Formula & Space group & Case & Functional & Remark & Result \\
\hline
Y2Pt4InAl & P-3m1 & - & WC & - & density of states within about 0.2 eV of the Fermi level 0.514 states/eV per atom \\
Cu7Ag2(110) surface & Immm & film thickness 4.2 Å & DFT (r2SCAN) & doubtful & density of states within about 0.2 eV of the Fermi level 0.315 states/eV per atom \\
MgYPt2 & - & (110) film, about 7 Å thick, with In for the outermost Mg & LDA (VWN) & - & density of states within about 0.2 eV of the Fermi level 0.361 states/eV per atom \\
ZnMg5(11-20) surface & P-6m2 & film thickness 9.4 Å & r2SCAN+D3(BJ) & doubtful & density of states within about 0.2 eV of the Fermi level 0.404 states/eV per atom \\
Pt2GeBi(010) surface & Pbcm & film thickness 10.9 Å & hybrid DFT (HSE06) & - & density of states within about 0.2 eV of the Fermi level 0.415 states/eV per atom \\
Ag4Au4Pt(001) surface & I4/mmm & film thickness 8.2 Å & HSEsol & doubtful: the k-mesh, or the interpolation on it, may be too coarse & density of states within about 0.2 eV of the Fermi level 0.243 states/eV per atom \\
AlCuRhSc & F-43m & - & HISS & - & density of states within about 0.2 eV of the Fermi level 0.413 states/eV per atom; mean Fermi velocity 7.088 10⁵ m/s \\
Al5Ni2Ta(100) surface & I4/mmm & film thickness 7.9 Å & SG4 & - & density of states within about 0.2 eV of the Fermi level 0.373 states/eV per atom \\
ZnCu5Au4 & - & (100) slab, around 13 Å in thickness, indices relative to the ordered structure's axes & DFT (PBEsol) & doubtful & density of states within about 0.2 eV of the Fermi level 0.300 states/eV per atom \\
Mo2Ta5 & I4/mmm & - & HSEsol & - & density of states within about 0.2 eV of the Fermi level 0.867 states/eV per atom \\
NbMo3S4Se4 & Cm & sheet, 1 layer & DFT (LDA) & - & density of states within about 0.2 eV of the Fermi level 0.342 states/eV per atom \\
InNb2Ti2 & C2/m & - & HSE12s & - & density of states within about 0.2 eV of the Fermi level 0.861 states/eV per atom \\
AuAg4Al & Cmmm & (010) surface, 12.5 Å film & HSE03 & - & density of states within about 0.2 eV of the Fermi level 0.270 states/eV per atom \\
GaCoRuGe & F-43m & - & DFT (PBEsol) & - & density of states within about 0.2 eV of the Fermi level 0.460 states/eV per atom; mean Fermi velocity 2.696 10⁵ m/s; shear modulus (Hill average) 53.90 GPa; Young's modulus (Hill average) 149.1 GPa; elastic constant C11 306.5 GPa; elastic constant C12 164.3 GPa \\
In2Ti(100) surface & Cmmm & film thickness 4.2 Å & hybrid DFT (HSE06) & - & density of states within about 0.2 eV of the Fermi level 0.787 states/eV per atom \\
Al2Ga3Y(11-20) surface & P-3m1 & film thickness 6.8 Å & DFT (PBEsol) & doubtful & density of states within about 0.2 eV of the Fermi level 0.472 states/eV per atom \\
TaRb2Cl6(111) surface & Fm-3m & film thickness 17.2 Å & DFT (LDA) & - & density of states within about 0.2 eV of the Fermi level 1.096 states/eV per atom \\
Pt5Rh2Mo2(100) surface & C2/m & film thickness 8.2 Å & DFT (PBEsol) & - & density of states within about 0.2 eV of the Fermi level 0.994 states/eV per atom \\
ZnRhMg & - & (001) slab, around 14 Å in thickness, indices relative to the ordered structure's axes & hybrid DFT (HSE06) & - & density of states within about 0.2 eV of the Fermi level 0.337 states/eV per atom \\
Al4CuNi2 & Amm2 & - & DFT (r2SCAN) & - & density of states within about 0.2 eV of the Fermi level 0.335 states/eV per atom \\
In4Sn5 & C2/m & (010) surface, 4.8 Å film & DFT (r2SCAN) & - & density of states within about 0.2 eV of the Fermi level 0.409 states/eV per atom \\
Al4Cu2Ag(10-11) surface & R-3m & film thickness 12.0 Å & DFT (LDA) & - & density of states within about 0.2 eV of the Fermi level 0.361 states/eV per atom \\
Al2CuNiRu & I4mm & - & DFT (r2SCAN) & - & density of states within about 0.2 eV of the Fermi level 0.419 states/eV per atom \\
Zn3PtCa & - & (110) slab, t_film ≈ 10 Å, surface ∥ parent {112}_tet, Ba replacing the outermost Ca & DFT (r2SCAN) & doubtful & density of states within about 0.2 eV of the Fermi level 0.398 states/eV per atom \\
ZnPt5Rh4 & P4/mmm & - & DFT (r2SCAN) & - & density of states within about 0.2 eV of the Fermi level 1.418 states/eV per atom \\
Pd2Pt5Fe5 & - & (100) slab, roughly 12 angstroms thick, using the ordered phase's crystallographic axes, outermost iron atoms replaced by cobalt & DFT (PBEsol) & - & density of states within about 0.2 eV of the Fermi level 0.861 states/eV per atom; spin polarisation near the Fermi level -38.06 %; largest spin moment on one atom 3.131 μB \\
Zr3YC2S2(11-20) surface & P3m1 & film thickness 5.2 Å & hybrid DFT (HSE06) & - & density of states within about 0.2 eV of the Fermi level 0.437 states/eV per atom \\
TaPd & P4/nmm & (100) surface, 6.6 Å film & MS1 & - & density of states within about 0.2 eV of the Fermi level 1.231 states/eV per atom \\
TiF & R-3m & 2D sheet, 1-layer-thick film & HISS & - & density of states within about 0.2 eV of the Fermi level 0.249 states/eV per atom \\
MoSc6As2 & P-62m & - & DFT (r2SCAN) & - & density of states within about 0.2 eV of the Fermi level 0.578 states/eV per atom \\
Co2RuGeSi2(110) surface & P4mm & film thickness 8.1 Å & hybrid DFT (HSE06) & - & density of states within about 0.2 eV of the Fermi level 0.250 states/eV per atom; spin polarisation near the Fermi level -11.94 %; largest spin moment on one atom 1.312 μB \\
Ga4RhSc5(101) surface & P4/mmm & film thickness 12.9 Å & DFT (PBEsol) & doubtful & density of states within about 0.2 eV of the Fermi level 0.591 states/eV per atom \\